Calculated properties

| compound | space group | theory | optical relative permittivity at the r²SCAN level |
|---|---|---|---|
| CdBF4 | #12 | r2SCAN, on the structure from r2SCAN | 2.42 |
| GaSiP | #44 | r2SCAN, on the structure from HSE06 | 10.73 |
| ordered In0.5Al0.5F2 | #140 | r2SCAN, on the structure from r2SCAN | 3.19 |
| Na2LiAlF6 | #142 | r2SCAN, on the structure from r2SCAN+rVV10 | 1.82 |
| CaThSbAs | R3m | r2SCAN, on the structure from HSE06 | 13.52 |
| stibioclaudetite (SbAsO3) | #14 | r2SCAN, on the structure from HSE06+D3 | 4.30 |
| LiZr3PO5 | #156 | r2SCAN, on the structure from HSE06 | 7.56 |
| KLiO | #194 | r2SCAN, on the structure from B3LYP | 2.91 |
| Mg2GeAs2 | #8 | r2SCAN, on the structure from HSE06 | 17.12 |
| baddeleyite-type ScOF | - | r2SCAN, on the structure from r2SCAN | 3.51 |
| Na2(H2O2)2(O2) | C2/m | r2SCAN, on the structure from HSE06 | 1.94 |